According to HSE06, a Si dangling bond (backed by three O) with added F near the interface of SiO2 on Si(001) (model 4) (3.8 Å into the amorphous SiO2 from interface 1) (remark: one site in one model; the site was built around H, so may be tight; a lower structure may be missing; not checked against measurements) has an energy change on passivation, with atoms exchanged with F2 molecules and the Fermi level at the centre of the silicon band gap (negative if energy is released) of -5.45 eV and a defect passivation energy with HF as the reactant and 1/2 H2 as the byproduct (Fermi energy at the center of the silicon bandgap, negative if exothermic) of -2.55 eV.

According to HSE06, near-interface Al_Ga plus F in an a-Al2O3/a-InGaZnO4 stack (6.3 Å into the amorphous InGaZnO4 from interface 1) (remark: one site in one model; not checked against measurements) has an energy change on passivation, atoms exchanged with F2 molecules, Fermi level at midgap of amorphous InGaZnO4 (negative if exothermic) of -1.05 eV and a defect passivation energy using HF precursor, 1/2 H2 released, mid-gap Fermi level of amorphous InGaZnO4 (negative = energy released) of 1.86 eV.

According to r2SCAN, V_O + F near the interface of a-HfO2 on a-In3GaZn2O8 (0.5 Å into the amorphous In3GaZn2O8 from interface 1) (remark: one site in one model; a lower structure may be missing; not checked against measurements) has an energy change on passivation, atoms exchanged with F2 molecules, Fermi level at midgap of amorphous In3GaZn2O8 (negative if exothermic) of -4.69 eV and a defect passivation energy using HF precursor, 1/2 H2 released, mid-gap Fermi level of amorphous In3GaZn2O8 (negative = energy released) of -1.87 eV.